DFT results

bare Ir(111), surface Ir atom (bonded to 9 Ir, and to Mg of the adsorbate; level with the adsorbate-free surface's top heavy atom; one of 2 alike) beside intact adsorbed MgCp2, coverage 0.98 per nm² by r²SCAN+rVV10 (remark: partly dissociated, with a bond stretched by over 18%) => Ir-Ir bond length (min) 2.67 Å, maximum Ir–Ir bond length 2.79 Å, distance from surface Ir to the bonded Mg atom of the adsorbate 2.70 Å